Calculated properties

Formula	Symmetry	Case	Method	Result
MnAc2O2Se2	#2	neutral vacant selenium site (Va_Se), 28-atom cell	r2SCAN meta-GGA	net μ_spin per cell 0.000 μ_B; maximum site-projected spin moment 4.156 μ_B
ordered Ba0.25Sr0.75O2	#69	-	r2SCAN meta-GGA	alloy formation enthalpy from the Immm parent compounds SrO2 and BaO2 8.336 meV/atom
ordered Zn0.5Cd1.5As2O7	#1	-	r2SCAN meta-GGA	average electron effective mass 0.30 m_0
ordered Cs0.5Rb0.5Cd0.5Hg0.5Sb	#156	neutral vacant rubidium site (Va_Rb), 24-atom cell	B1WC	calculated energy of the lowest unoccupied state relative to the highest occupied state 0.000 eV